First-principles data

Mo(110) (clean surface), surface Mo atom (bonded to 10 Mo, and to Ga of the adsorbate; level with the adsorbate-free surface's top heavy atom; one of 2 alike) beside the adsorbed product of the step GaMe3 → GaMe2* + Me*, adsorption density 0.89 nm⁻² by r2SCAN on r2SCAN+rVV10 geometries (remark: the product may have lower forms) → Q_Bader of Mo (ground state) -0.02 e, QTAIM charge of Mo in the presence of the core hole, including the hole's charge -0.48 e